DFT results

r2SCAN run on Mo (Im-3m, no. 229), cleavage through a sheet of Rh on Mo sites in the (100) plane, Rh coverage 2.52 atoms nm⁻² or 1 per 4 primitive 1×1 cells, no net cell charge, cleavage through a 1.58 Å interlayer gap (remark: not checked against measurements; r2SCAN probably overstates the clean faces' magnetism) finished: change in the work of rigid separation from the pure host value, per rhodium atom = -1.92 eV, peak tensile stress in unrelaxed cleavage = 38.6 GPa, relative change in peak traction with respect to the pure crystal = -10.1 %